Computed values

* InGaZnO4 quenched into the amorphous state at 3 K ps⁻¹, In atom (bonded to 5 O; to 6 O without the defect; 2.24 Å from the defect) at an O vacancy (charge +2; the missing O was bonded to 1 In, 2 Ga and 1 Zn; nearest metals In at 2.2 Å, Zn at 2.4 Å, Ga at 2.5 Å, Ga at 2.8 Å and In at 3.1 Å): r²SCAN (remark: such values missed their lab check, which had only other elements; a learned potential made the glass) ¹¹⁵In NQCC (C_Q) -195 MHz, quadrupolar asymmetry 0.12